{"formula": "delafossite AlCuO2", "sg": "R-3m, no. 166", "case": "+0.5% equibiaxial strain in (10-10)", "xc": "PBEsol+DMFT", "maximum long-time d-shell magnetic moment in the paramagnetic phase [μB]": 0.000, "maximum equal-time d-shell moment [μB]": 0.360}
{"formula": "MgRuGa", "sg": "Pmmm", "xc": "PBEsol+DMFT", "maximum long-time d-shell magnetic moment in the paramagnetic phase [μB]": 0.159, "maximum equal-time d-shell moment [μB]": 1.374, "ratio of the quasiparticle effective mass to the band mass": 1.216}
{"formula": "LaCoSi3", "sg": "I4mm", "xc": "PBEsol+DMFT", "maximum long-time d-shell magnetic moment in the paramagnetic phase [μB]": 0.061, "maximum equal-time d-shell moment [μB]": 1.339, "ratio of the quasiparticle effective mass to the band mass": 1.101}
{"formula": "MnP-type PdGe", "xc": "PBEsol+DMFT", "maximum long-time d-shell magnetic moment in the paramagnetic phase [μB]": 0.000, "maximum equal-time d-shell moment [μB]": 0.778, "ratio of the quasiparticle effective mass to the band mass": 1.015}